the reaction Al(C2H5)Cl* → AlCl* + C2H5* on Al-terminated Al3Ta(110) by optB88-vdW//rev-vdW-DF2 (remark: this method puts whole depositions too far uphill) => reaction energy (each species adsorbed separately) 0.62 eV
Si at the Ir/SiO$_{2}$ coincidence phase boundary, (111) plane of Ir against the O-terminated (0001) plane of α-quartz SiO$_{2}$, A = 0.83 nm² per solute, coincidence lattice of 13:4 surface meshes, azimuthal rotation 13.9°, SiO$_{2}$ strained by -0.4% and -0.4% by PBEsol (remark: not checked against measurements; an idealized interface, with no sites tried inside the SiO2; the partner has distorted; a lower, rearranged form isn't counted) => segregation energy from a substitutional site in bulk Ir (negative if bound) (most stable site) -2.85 eV
magnesium oxide in Fm$\bar{3}$m, $\mathrm{Vac_{O}}$–$\mathrm{Vac_{O}}$ center, charge +1, spin 1/2, about D2h symmetry, nucleus: Mg with 5 O at 2.03 to 2.10 Å, with the most spin, mean of 4 alike by DD-PBE0 on HSE06 geometries => quadrupole coupling eQVzz/h of ²⁵Mg 4.80 MHz, net spin on the atom (in its Voronoi cell) 0.099 electrons
cleavage of chlorine from surface-bound SiHCl$_{2}$, with SiHCl and Cl both staying adsorbed, on C54-TiSi$_{2}$(111) terminated by silicon by optB88-vdW//rev-vdW-DF2 (remark: not checked against measurements) => reaction energy (each species adsorbed separately) 0.01 eV
P–O hydrolysis of PO(OH)$_{2}$-OSi(OH)$_{3}$ (PSG cluster model) in pure water, +3 explicit H2O, pure H2O, direct, no adduct, not the lowest path found by r2SCAN-D4/SMD//B3LYP-D4 (remark: this method missed its lab check) => Gibbs energy barrier at 25 °C (largest rise from the reactants or any minimum reached first) 145.2 kJ/mol
P21/c Hf$_{0.5}$Zr$_{0.5}$O$_{2}$ with 12.5% of the cations replaced by Y, charge-balanced by O vacancies at 3.12% site concentration, polar-phase (001) in-plane lattice, ε$_{∥}$ = 0%, this phase in its lowest-energy epitaxial orientation, single quasirandom Hf$_{14}$Zr$_{14}$Y$_{4}$O$_{62}$ supercell by r2SCAN+rVV10 => mean Bader charge of Y 2.24 e, mean Bader charge of Hf 2.71 e, mean Bader charge of Zr 2.67 e, mean Bader charge of O -1.36 e
transition state of the gas-phase protolysis Ir(EtCp)(chd) + HCl → Ir(chd)Cl + EtCpH, singlet path; EtCpH: 1-ethylcyclopentadiene, chd: 1,3-cyclohexadiene by ωB97X-D3(BJ) => magnitude of the imaginary frequency 252 cm-1, total Hirshfeld charge on the first reactant's atoms 0.53 e
hydrolysis of the Al–O bond in the Al$_{2}$O$_{3}$ cluster model AlF$_{2}$(H$_{2}$O)-OAl(OH)$_{2}$(H$_{2}$O) by H2O in aqueous solution, hydrolyzed in pure water, 3 more waters included explicitly by ωB97M-V/C-PCM//B3LYP-D4 (remark: this method missed its lab check; the metal has fewer neighbors than in many solids, so may react far more easily than its film; the metal may hold too few waters; ωB97M-V's barriers on metals are below measured ones; forms with a further bridge, which can be much lower, were left out) => Gibbs energy barrier at 25 °C (largest rise from the reactants or any minimum reached first) 57.0 kJ/mol, log10 of the Eyring rate per bond in s⁻¹ (25 °C, in pure water) 2.8